tetragonal SnWV in I4/mmm | DFT (PBEsol) | bulk modulus 155 GPa
tetragonal HgLi2SiSe4 (100) in I-42m, 14.3 Å film | HSE12 | calculated Eg^dir 2.021 eV
Cs2Li2HfSe4 in C222, neutral O interstitial, 36-atom cell, from the pure elements | r2SCAN meta-GGA | formation energy -1.29 eV
orthorhombic Mg12Rb2CsAs9 in Cmmm | DFT (PBEsol) | ΔEf -0.64 eV per atom
monoclinic Sn4GeSi7 in Cm, neutral vacant Si site (Va(Si)) (site 2 of 7), 36-atom cell, from the pure elements | MS-B86bl (remark: doubtful: it includes the strain energy of another functional's geometry) | formation energy 1.30 eV
monoclinic SnPbSSe (010) in Cm, 18.8 Å film | DFT-LDA | calculated VBM–CBM gap 0.69 eV
orthorhombic Ga3ZnMo2Ta4 in Amm2 | PET-OMAD-S (machine-learned potential) | Voigt–Reuss–Hill shear modulus 100.5 GPa | VRH-averaged elastic modulus E 257.6 GPa | maximum zone-centre vibrational frequency of the computational cell 315.1 cm⁻¹ | Voigt-Reuss-Hill Poisson ratio ν_VRH 0.282 | speed of sound (longitudinal, polycrystalline) 5.112 km/s | speed of sound (shear waves, polycrystal) 2.817 km/s
monoclinic Lu2Ge2O7 (110) in C2/m, 5.4 Å film | HSE06 hybrid DFT | mean NN distance 1.815 angstrom | z_max − z_min of the slab's atomic positions 4.304 angstrom | shortest interatomic distance 1.728 angstrom